Simulation summary

- Zr2Ta4In3C3 (C2/c): DFT (r2SCAN) average Bader charge of Zr 1.58 e, average Bader charge of Ta 1.24 e, average Bader charge of In -0.64 e, average Bader charge of C -2.07 e
- AuCoSe4 (P2/m): hybrid DFT (HSE06) calculated minimum direct energy gap 1.08 eV, calculated Eg^SOC 0.26 eV, calculated lowest direct bandgap including spin-orbit interaction 1.05 eV
- CaZn2P2 (P-3m1): r2SCAN + SOC valence-band spin-splitting energy 0.00 meV, valence-band spin-splitting constant 0.00 eV Å, conduction-band spin splitting 0.00 meV, spin-splitting coefficient α for conduction electrons 0.00 eV Å
- Rb2KNbOF5 (I4mm): DFT (r2SCAN) m(Nb) 0.39 μB, m(O) -0.05 μB
- InPuO4(OH)2 (P-1): DFT (r2SCAN) Pu spin moment magnitude (with SOC) 0.93 μB
- KMnCl3·2H2O (P-1): r2SCAN+U shifted to the HSE06 gap direct absorption onset at α = 1 μm⁻¹ 6.29 eV, calculated blueshift of the absorption onset from the bandgap 1.20 eV, direct absorption onset at α = 10 μm⁻¹ 6.87 eV, absorption coefficient at 589 nm from direct transitions 0.00 per μm, maximum theoretical PV efficiency for a 0.5-micrometer-thick absorber (direct absorption only) 0.0 %
- DyTmO4H2 (Pm): r2SCAN shifted to the HSE06 gap (remark: 4f levels left out) direct absorption onset at α = 1 μm⁻¹ 6.22 eV, calculated blueshift of the absorption onset from the bandgap 0.52 eV, direct absorption onset at α = 10 μm⁻¹ 6.66 eV, absorption coefficient at 589 nm from direct transitions 0.00 per μm, maximum theoretical PV efficiency for a 0.5-micrometer-thick absorber (direct absorption only) 0.0 %
- MoLiP2O7 (P21): r2SCAN+U energy separation between the spin-up and spin-down valence band maxima 1.55 eV, opposite-spin CBM relative to the overall CBM 0.07 eV
- WTiO4 (P2/m): r2SCAN+U shifted to the HSE06 gap long-wavelength limit of the optical refractive index n∞ 2.80, ε∞ 7.86, index of refraction n for 589 nm light 2.58, zero-frequency electronic birefringence Δn(0) 0.181, Δn at 589 nm 0.255, direct absorption onset at α = 1 μm⁻¹ 1.15 eV
- Ir5Sc2B4 (Fmmm): DFT (r2SCAN) B0 236 GPa
- AuSb (P63/mmc): DFT (r2SCAN) Sb-site Vzz -1.01 ×10²¹ V/m², asymmetry parameter of the electric field gradient at Sb 0.00, unsigned quadrupole coupling constant (QCC) of Sb 13.3 MHz, highest nuclear quadrupole resonance frequency of antimony 3.99 MHz
- NbTa3Ti (C2/m): DFT (r2SCAN) saturation magnetization 0.053 T, spin polarisation P(EF) 5 %
- GaPtRh6 (C2/m): DFT (r2SCAN) CIE 1976 lightness 90, colour parameter a* 1, colour coordinate b* 3, CIELAB chroma C* 3
- filled skutterudite Ru4PrSb12: DFT (r2SCAN) number of 5p electrons per antimony atom in filled states 3.2, mean energy of the filled antimony 5p states measured from the Fermi level -2.81 eV
- Mn6Mg4CsO15 (Im-3m): r2SCAN+U ε′(633 nm) 2.9, imaginary part of the dielectric function at 633 nm 0.91
- Heusler SnZrCo2: DFT (r2SCAN) B0 162 GPa
- C14H16N2O6S2 (P21/c): r2SCAN+rVV10 effective mass of holes in the b direction 6.5 m_e, mh at 15° to [100] 17 m_e, valence-band hole effective mass at an angle of 15° to the reciprocal axis c* 49 m_e
- AlRu5Mg2P2 (P4/mbm): DFT (r2SCAN) DOS at the Fermi level 0.56 per eV per atom
- Ru2Mn (C2/m): DFT (r2SCAN) fractional change in magnetic moment per fractional change in volume 1.26, B 207 GPa
- Cu2NiY2 (C2/m): DFT (r2SCAN) C11 77.9 GPa, C12 62.8 GPa, C13 51.7 GPa, C22 113 GPa, C23 75.4 GPa, C33 98.9 GPa
- PuZnKSe3 (Cmcm): r2SCAN+rVV10 shifted to the HSE06 gap a-axis refractive index at 589 nm 2.56, nb(589 nm) 2.25, n (E ∥ c, λ = 589 nm) 2.46
- GaY2Si2 (P4/mbm): DFT (r2SCAN) plasma frequency 3.96 eV, rms electron group velocity at EF 6.26 ×10⁵ m/s, ρ0λ product 20.4 ×10⁻¹⁶ Ω m², min. plasma freq. 3.70 eV, maximum plasma frequency 4.08 eV, resistivity–mean free path product along the best axis 19.7 ×10⁻¹⁶ Ω m²
- ZnY3N (Cmcm): DFT (r2SCAN) plasma frequency 2.37 eV, rms electron group velocity at EF 3.20 ×10⁵ m/s, ρ0λ product 31.4 ×10⁻¹⁶ Ω m², min. plasma freq. 1.41 eV, maximum plasma frequency 3.46 eV, resistivity–mean free path product along the best axis 16.7 ×10⁻¹⁶ Ω m²
- SnCoDy (Pnma): DFT (r2SCAN) number of 5p electrons per tin atom in filled states 3.2, mean energy of the filled tin 5p states measured from the Fermi level -2.72 eV